GaF3(01-12) with one added GaF3 unit, reaction Ga(OCH3)* + 2 F* → GaF2(OCH3)(g) at the added Ga atom (originally bonded to 6 F), periodic surface cell, 2.01 nm² in area | r²SCAN+rVV10 (remark: not checked against measurements; a state may be metastable) | energy required for desorption of the etch product: 3.61 eV
NH2(ads) → NH(ads) + H(ads) on HfSi(210) (Si termination, b < c < a setting) | rev-vdW-DF2 (remark: not checked against measurements) | reaction energy at infinite separation of the adsorbed species: -0.50 eV
silicon-I, Zn_Si–C_i pair, μ_tot(q = 0) = 0 μB, μ_tot(q = -1) = 1 μB, q = 0 in a metastable atomic configuration | HISS (remark: the same atoms are lower as another defect; such values missed their lab check) | photon energy of vertical emission on electron capture at charge 0, if radiative: 0.72 eV | E_opt (vertical), electron photoionization to the conduction band from charge -1: 0.87 eV | vertical PL energy, valence band hole captured by the defect at q = -1: 0.55 eV | vertical valence-band-to-defect transition energy, initial charge 0: 0.71 eV
acetic acid adsorbed on α-cristobalite SiO2(101) with 4.9 NH2 per nm², undissociated, 0.61 molecules/nm² | rev-vdW-DF2//r²SCAN+rVV10 (remark: not checked against measurements; the surface is metastable, as it has a lower form) | adsorption energy E_ads (negative = exothermic): -0.73 eV
4H-silicon carbide, Re_Si, 4H polytype, charge 0, spin 1/2, on the hexagonal site of Si, about Cs symmetry, nucleus: Si with 4 C at 1.88 to 1.89 Å, 3.14 Å from the atom with the most spin, mean of 2 alike | HSE06 hybrid DFT (remark: a mean over unlike nuclei or directions; the isotropic part lacks core polarization) | Si-29 contact hyperfine constant: -11.2 MHz | anisotropic ²⁹Si hyperfine constant b (A∥ = a + 2b): -1.31 MHz
sapphire (alumina), Mn_Al, total magnetization (μB): 3 for q = +1, 4 for q = 0 | DD-r²SCAN (remark: such values missed their lab check) | relaxation energy in charge state +1, from the equilibrium geometry of charge state 0: 1.45 eV | Huang–Rhys factor S for relaxation in charge state +1 from the geometry of charge state 0: 19 | accepting-mode phonon energy ħΩ for charge state +1, along the +1/0 configuration coordinate: 69 meV | relaxation energy in charge state 0, from the equilibrium geometry of charge state +1: 1.63 eV | Huang–Rhys factor S for relaxation in charge state 0 from the geometry of charge state +1: 22 | accepting-mode phonon energy ħΩ for charge state 0, along the +1/0 configuration coordinate: 68 meV
Ge–Ge bond scission in the Ge model cluster GeH2(GeH3)–GeH3 by F⁻(aq), adduct-free direct pathway, 1 M etchant, 6 added explicit waters | r²SCAN-D4/SMD//B3LYP-D4 (remark: this method missed its lab check; no saddle was found, so a constrained structure stands in for it) | ΔG(separated reactants → transition state 2) for forming the Ge–O bond at 25 °C: 141.9 kJ/mol
Si2N2O (space group Cmc21), C on N's site next to P on Si's site, in its lowest form at each charge | DD-r²SCAN (remark: the pair may not be bound; not checked against measurements) | lowest of the three principal elastic dipole components, charge -2, Fermi level pinned to the VBM (positive = lattice dilation): 5.5 eV | second-largest principal value of the elastic dipole tensor P_ij at q = -2 with the Fermi level at the valence band edge (positive sign for expansion): 12.4 eV | elastic dipole tensor, max. principal value (q = -2, E_F at VBM, > 0 for expansion): 21.6 eV